DFT results

Crystal; Symmetry; Case; Method; Remark; Result
CrB-type ScSi; Cmcm; at 2.5 GPa; PBEsol; -; "density of states within about 0.2 eV of the Fermi level 0.512 states/eV per atom; mean Fermi velocity 4.354 10⁵ m/s"
trigonal MgScTi; P3m1, No. 156; on the lattice of MgScZr; optPBE-vdW; -; "density of states within about 0.2 eV of the Fermi level 1.208 states/eV per atom; mean Fermi velocity 1.452 10⁵ m/s; Drude plasma energy (mean over directions) 2.060 eV; Drude plasma energy (in the basal plane) 2.276 eV; Drude plasma energy (along c) 1.537 eV; resistivity times mean free path, ρλ (mean over directions) 21.97 10⁻¹⁶ Ω m²"
cubic La3CoSn; Pm-3m, No. 221; -; PBEsol; -; density of states within about 0.2 eV of the Fermi level 0.764 states/eV per atom
cubic ordered VW0.5Mo0.5; Fm-3m, No. 225; at 6 GPa; HSEsol; -; "density of states within about 0.2 eV of the Fermi level 0.560 states/eV per atom; mean Fermi velocity 7.739 10⁵ m/s"
rhombohedral ordered Si0.5Ge0.25Sn0.25; R-3m, No. 166; -; r2SCAN; -; density of states within about 0.2 eV of the Fermi level 0.022 states/eV per atom
orthorhombic Mg2Ni4AsP3; Amm2, No. 38; +1.8% shear strain between [100] and [001]; rev-vdW-DF2; -; density of states within about 0.2 eV of the Fermi level 0.438 states/eV per atom
orthorhombic Ti2Ga; Immm, No. 71; -; HSE06; -; "density of states within about 0.2 eV of the Fermi level 0.389 states/eV per atom; mean Fermi velocity 4.011 10⁵ m/s"
tetragonal SrRh2P2; I4/mmm, No. 139; -; WC; -; density of states within about 0.2 eV of the Fermi level 0.585 states/eV per atom
monoclinic Sc4AsSb2Bi; P2/m, No. 10; -1.2% biaxial strain in the (001) plane; r2SCAN; -; "density of states within about 0.2 eV of the Fermi level 0.151 states/eV per atom; energy relative to the unstrained cell 2.604 meV/atom; mean in-plane stress, positive in tension -1.450 GPa"
CdCuSi; F-43m; -; HISS+SOC; -; "density of states within about 0.2 eV of the Fermi level 0.278 states/eV per atom; mean Fermi velocity 12.03 10⁵ m/s"
ZrZn2; P-62m; -; PBEsol; doubtful: the average over energy may be far from the value at the Fermi level itself, and can even change the other way; density of states within about 0.2 eV of the Fermi level 0.369 states/eV per atom
tetragonal YAu2Si2; I4/mmm, No. 139; -; PBEsol; -; "density of states within about 0.2 eV of the Fermi level 0.236 states/eV per atom; shear modulus (Hill average) 49.20 GPa; Young's modulus (Hill average) 131.2 GPa; elastic constant C11 188.9 GPa; elastic constant C12 74.34 GPa; elastic constant C13 115.2 GPa"
beta-MoGe2; I4/mmm, No. 139; -1.2% uniaxial strain along [100]; HSE06; -; "density of states within about 0.2 eV of the Fermi level 0.077 states/eV per atom; energy relative to the unstrained cell 2.265 meV/atom; uniaxial stress, positive in tension -3.977 GPa"
rhombohedral Rh; R-3m, No. 166; -; HSE06; -; "density of states within about 0.2 eV of the Fermi level 0.967 states/eV per atom; mean Fermi velocity 5.659 10⁵ m/s"
tetragonal PdCuMg2; P4/mmm, No. 123; -; r2SCAN; doubtful; "density of states within about 0.2 eV of the Fermi level 0.290 states/eV per atom; mean Fermi velocity 9.793 10⁵ m/s"
trigonal Cu2Ga2S3Te; P3m1, No. 156; -; HLE17; -; density of states within about 0.2 eV of the Fermi level 0.263 states/eV per atom
cubic MgTiCuZn; F-43m, No. 216; +1% biaxial strain in the (110) plane; AM05; -; "density of states within about 0.2 eV of the Fermi level 0.542 states/eV per atom; mean Fermi velocity 4.073 10⁵ m/s; energy relative to the unstrained cell 1.914 meV/atom; mean in-plane stress, positive in tension 2.129 GPa"
tetragonal Sc3Zr; P4/mmm, No. 123; -; LDA; -; "density of states within about 0.2 eV of the Fermi level 1.433 states/eV per atom; mean Fermi velocity 2.372 10⁵ m/s"
cubic Ti2NbCu; Fm-3m, No. 225; on the lattice of Ti2NbPd; r2SCAN; -; "density of states within about 0.2 eV of the Fermi level 0.939 states/eV per atom; mean Fermi velocity 2.701 10⁵ m/s; Drude plasma energy (mean over directions) 3.824 eV; resistivity times mean free path, ρλ (mean over directions) 10.65 10⁻¹⁶ Ω m²"
CrIrTe; Cmcm; -; rVV10; -; "density of states within about 0.2 eV of the Fermi level 0.432 states/eV per atom; shear modulus (Hill average) 44.74 GPa; Young's modulus (Hill average) 106.5 GPa; Poisson's ratio (Hill average) 0.190"
orthorhombic CoGe; Pnma, No. 62; -3% biaxial strain in the (010) plane; PBEsol; -; "density of states within about 0.2 eV of the Fermi level 0.854 states/eV per atom; energy relative to the unstrained cell 8.715 meV/atom; mean in-plane stress, positive in tension -2.601 GPa"
trigonal WReS3Te; P3m1, No. 156; +2.25% shear strain between [0001] and [1-100]; optB86b-vdW; -; "density of states within about 0.2 eV of the Fermi level 0.360 states/eV per atom; energy relative to the unstrained cell 0.410 meV/atom; shear stress 0.292 GPa"
trigonal Nb4CP2N; P-3m1, No. 164; -; vdW-DF3-opt2; -; density of states within about 0.2 eV of the Fermi level 0.453 states/eV per atom
cubic Ir7Ga; Fm-3m, No. 225; -; r2SCAN+SOC; -; density of states within about 0.2 eV of the Fermi level 0.787 states/eV per atom
trigonal NbSnSeTe3; P3m1, No. 156; -; PBEsol+SOC; -; density of states within about 0.2 eV of the Fermi level 0.811 states/eV per atom
tetragonal HfZr2Rh; P4/mmm, No. 123; -; HSE06; -; "density of states within about 0.2 eV of the Fermi level 0.797 states/eV per atom; mean Fermi velocity 3.745 10⁵ m/s; shear modulus (Hill average) 45.34 GPa; Young's modulus (Hill average) 121.7 GPa; elastic constant C11 194.4 GPa; elastic constant C12 109.2 GPa"
cubic ZrAgAu4; F-43m, No. 216; on the lattice of ZrAgCu4; HSE06; -; density of states within about 0.2 eV of the Fermi level 0.298 states/eV per atom
orthorhombic AgSbSe3; Cmcm, No. 63; -; r2SCAN; -; density of states within about 0.2 eV of the Fermi level 0.135 states/eV per atom
Zr2N; P-3m1; -; LAK; -; "density of states within about 0.2 eV of the Fermi level 0.821 states/eV per atom; mean Fermi velocity 2.804 10⁵ m/s; energy relative to the P42/mnm structure 23.99 meV/atom"
orthorhombic W2Mo2Ir3Pt; Cmm2, No. 35; -; HSE06; -; density of states within about 0.2 eV of the Fermi level 0.463 states/eV per atom
triclinic ScO2; P-1, No. 2; -; r2SCAN; -; density of states within about 0.2 eV of the Fermi level 0.316 states/eV per atom
trigonal VNb2; P-3m1, No. 164; -; r2SCAN; -; "density of states within about 0.2 eV of the Fermi level 1.540 states/eV per atom; Drude plasma energy (mean over directions) 6.524 eV; Drude plasma energy (in the basal plane) 6.386 eV; Drude plasma energy (along c) 6.790 eV; resistivity times mean free path, ρλ (mean over directions) 5.193 10⁻¹⁶ Ω m²; resistivity times mean free path, ρλ (in the basal plane) 5.323 10⁻¹⁶ Ω m²"